DFT results

At the r²SCAN level, Hf3ZrO8 (Cm) shows a directional harmonic mean hole mass ⟨1/mh*⟩⁻¹ of 1.085 m0 and a total-energy difference E − E(ordered Pm) of -0.104 meV/atom.

At the optB86b-vdW level, tetragonal MgPb3S4 (P4/mmm) (+2% biaxial strain in the (001) plane) shows a directional harmonic mean hole mass ⟨1/mh*⟩⁻¹ of 0.143 m0.

At the GGA-PBEsol level, zinc-blende cadmium sulfide shows a directional harmonic mean hole mass ⟨1/mh*⟩⁻¹ of 0.270 m0, a GH of 17.66 GPa, a Hill-averaged Young's modulus of 48.37 GPa, an elastic stiffness constant C11 of 74.67 GPa and an elastic stiffness constant C12 of 55.47 GPa. Experimentally, CdS (P63mc) has a hole mass of 0.81 m_e (300 K) and a Young's modulus of 45 GPa. Experimentally, CdS (hexagonal, P63mc) has a shear modulus of 15 GPa (polycrystal, 293 K).

According to r2SCAN+D3(BJ), dry ice (carbon dioxide) (at 2 GPa) (remark: doubtful) has a directional harmonic mean hole mass ⟨1/mh*⟩⁻¹ of 3.550 m0.